First-principles data

Vacancy-mediated Bi diffusion in titanium (Ti) (P63/mmc) (Ti-site substitutional–vacancy pair, vacancy also on the Ti site) was studied in optB86b-vdW on r2SCAN geometries (remark: not checked against measurements), where its activation energy for migration within the (001) plane equals 0.60 eV, its upper bound on the barrier to 3D long-range migration, Em equals 0.70 eV, its highest saddle-point energy for solute jumps, relative to the most stable solute–vacancy pair equals 0.35 eV and its solute–vacancy binding energy (positive = attractive) equals 0.38 eV.
Diffusion of interstitial Mg in niobium nitride (Nb4N3) (I4/mmm) was studied in DFT (r2SCAN) (remark: not checked against measurements), where its activation energy for migration within the (001) plane equals 2.31 eV, its barrier to long-range 3D migration equals 2.96 eV and its transition-state solution energy of Mg, highest saddle, vs. elemental bulk Mg equals 9.12 eV.
Within RPBE, diffusion of the interstitial O along the coincidence interface of Si-terminated CoSi2(111) with Ta-terminated WC-type TaN(0001) (periodic interface cell with 7:12 surface cells, 10.9° between the lattices, TaN strain -2.2% × -2.2%) (remark: the same calculation in r2SCAN missed its lab check; an idealized interface) is found to have a migration energy along [-101] of 1.76 eV, a migration energy along [1-21] of 1.76 eV, a lowest-direction migration energy relative to bulk of 0.88 eV and a migration barrier in the easiest direction minus the bulk's, plus the segregation energy of -0.60 eV.
V migration by the vacancy mechanism in TaN (P-62m) (on Ta's site, paired with a vacancy of Ta) was studied in DFT (r2SCAN) (remark: not checked against measurements; activation energies built on it missed their lab check), where its activation energy for migration within the (001) plane equals 3.93 eV, its upper bound on the barrier to 3D long-range migration, Em equals 4.78 eV and its highest saddle-point energy for solute jumps, relative to the most stable solute–vacancy pair equals 2.53 eV.
Vacancy-mediated Fe diffusion in Ru-Ti compound RuTi (Pm-3m) (Ti-site substitutional–vacancy pair, vacancy also on the Ti site) was studied in PBEsol on r2SCAN geometries (remark: not checked against measurements; an upper bound; activation energies built on it missed their lab check), where its barrier to long-range 3D migration equals 2.64 eV and its highest saddle-point energy for solute jumps, relative to the most stable solute–vacancy pair equals 2.45 eV.
Vacancy-mediated Ga diffusion in molybdenum phosphide (MoP) (P-6m2) (P-site substitutional–vacancy pair, vacancy also on the P site) was studied in optB86b-vdW on r2SCAN geometries (remark: not checked against measurements; activation energies built on it missed their lab check), where its activation energy for migration within the (001) plane equals 1.91 eV, its upper bound on the barrier to 3D long-range migration, Em equals 4.56 eV and its highest saddle-point energy for solute jumps, relative to the most stable solute–vacancy pair equals 1.54 eV.
Within optB86b-vdW on r2SCAN geometries, vacancy-mediated Cd diffusion in vanadium mononitride (VN) (P-6m2) (N-site substitutional–vacancy pair, vacancy also on the N site) (remark: not checked against measurements; a structure wasn't relaxed in its final electronic state; an upper bound; activation energies built on it missed their lab check) is found to have an activation energy for migration within the (001) plane of 3.40 eV, an upper bound on the barrier to 3D long-range migration, Em of 3.93 eV and a highest saddle-point energy for solute jumps, relative to the most stable solute–vacancy pair of 1.68 eV.
Within optB86b-vdW on r2SCAN geometries, vacancy-mediated La diffusion in purple gold (AuAl2) (Fm-3m) (Al-site substitutional–vacancy pair, vacancy also on the Al site) (remark: not checked against measurements; an upper bound; activation energies built on it missed their lab check) is found to have a barrier to long-range 3D migration of 1.26 eV.
Within DFT (PBEsol), Ag migration by the interstitial mechanism in monoclinic ZrO2 (P21/c) (path: the lowest for long-range travel, charge +2) (remark: not checked against measurements) is found to have a migration barrier Em of 2.60 eV.
Within RPBE on r2SCAN geometries, Ag migration by the interstitial mechanism in Ta2AlC (P63/mmc) (remark: not checked against measurements) is found to have an activation energy for migration within the (001) plane of 0.28 eV and a transition-state solution energy of Ag, highest saddle, vs. elemental bulk Ag of 2.59 eV.
Diffusion of interstitial Be in titanium monosilicide (TiSi) (Pnma) (b < c < a) was studied in PBEsol on r2SCAN geometries (remark: not checked against measurements), where its migration energy along [010] equals 2.22 eV, its barrier to long-range 3D migration equals 2.65 eV and its transition-state solution energy of Be, highest saddle, vs. elemental bulk Be equals 4.13 eV.
Diffusion of interstitial Ag in titanium tantalum nitride (TiTaN2) (I41/amd) (chemically ordered alloy) was studied in optB86b-vdW on r2SCAN geometries (remark: not checked against measurements), where its migration energy along [100] equals 0.85 eV, its barrier to long-range 3D migration equals 1.03 eV, its transition-state solution energy of Ag, highest saddle, vs. elemental bulk Ag equals 11.97 eV, its ΔE (true interstitial − most stable form, on a host atom's site) equals 0.14 eV and its migration barrier for purely interstitial diffusion, without occupying a host lattice site equals 0.71 eV.
Diffusion of interstitial Pd in cubic scandium(III) oxide (Ia-3) (path: the lowest for long-range travel, charge 0) was studied in DFT (PBEsol) (remark: not checked against measurements), where its migration barrier Em equals 0.67 eV.
Diffusion of interstitial Au in magnesia (MgO) (path: the lowest for long-range travel, charge +1) was studied in DFT (r2SCAN) (remark: not checked against measurements), where its migration barrier Em equals 0.42 eV, its migration volume (positive if pressure raises the barrier) equals 0.4 Å3, its strain derivative of the migration barrier for biaxial strain in the (001) plane (tensile positive), minimum over orientations equals -30 meV/%, its rate of change of the diffusion barrier with equibiaxial tensile strain in the (001) plane, highest value over orientations equals 42 meV/%, its lowest (signed) strain coefficient of the migration energy among orientations, under uniaxial tension along [110] equals -16 meV/% and its maximum strain derivative of the migration barrier over orientations, uniaxial stress along [110] (tensile strain positive) equals 41 meV/%.
Vacancy-mediated Pd diffusion in molybdenum monocarbide (MoC) (P-6m2) (C-site substitutional–vacancy pair, vacancy also on the C site) was studied in DFT (r2SCAN) (remark: not checked against measurements; an upper bound; activation energies built on it missed their lab check), where its activation energy for migration within the (001) plane equals 2.92 eV, its upper bound on the barrier to 3D long-range migration, Em equals 4.47 eV and its highest saddle-point energy for solute jumps, relative to the most stable solute–vacancy pair equals 1.40 eV.
diffusion of the N self-interstitial along the Σ5 (001) twist grain boundary in rock-salt TiN was studied in RPBE (remark: not checked against measurements), where its migration energy along [310] equals 1.69 eV, its migration energy along [-130] equals 1.69 eV, its lowest-direction migration energy relative to bulk equals 1.02 eV and its migration barrier in the easiest direction minus the bulk's, plus the segregation energy equals -4.11 eV.